Calculated properties

a regular Si-N bond near the interface of nitrided SiO2 on Si(001) (1.5 Å into the amorphous SiO2 from interface 1, total charge 0, reaction: Si-N + HCl → Si-Cl + H-N) was studied in r2SCAN + transition-state theory with a kT/h prefactor (remark: one path at one site in one model; may include a change elsewhere in the stack; not checked against measurements), where its log10(kf/s⁻¹) with zero-point energy correction at 125 °C equals -22.1, its log10(kf/s⁻¹) with zero-point energy correction at 400 °C equals -7.5, its log10 k_−1 (k_−1 in s⁻¹, reverse step, ZPE-corrected) at 125 °C equals -14.3 and its log10 k_−1 (k_−1 in s⁻¹, reverse step, ZPE-corrected) at 400 °C equals -2.9.